1. InSbTe3, sheet: PBEsol (remark: doubtful) electron affinity 4.6 eV
2. Ta6AuAg (Pm-3), Cd substituting for Ag, 1 in 4: PBEsol lattice constant a 5.186 Å, mean distance from the doped site to its 12 nearest neighbours 2.917 Å, change in volume per atom 0.409 %